Computed values

| Formula | Space group | System | Method | Remark | Result |
|---|---|---|---|---|---|
| cubic Sc₂O₃ | Ia3̄ | Ruᵢ center | r2SCAN with HSE06 band edges | a lower state may be missing; less sure for a partly filled d or f shell; an unsure finite-size correction; the host's gap may be too narrow | (+3/+2) level relative to the valence band maximum 1.46 eV; (+3/+2) level's depth below the conduction band minimum 4.23 eV |
| 4H-SiC | P6₃mc | (C_Si–Sc_Si) defect complex, in its lowest form at each charge | hybrid DFT (HSE06) | its two charges lie on unlike sites or axes; not checked against measurements | (0/-1) level relative to the valence band maximum 1.14 eV; pressure derivative of the (0/-1) level position above the valence-band maximum -29 meV/GPa; pressure coefficient of EC − ε(0/-1) 32 meV/GPa |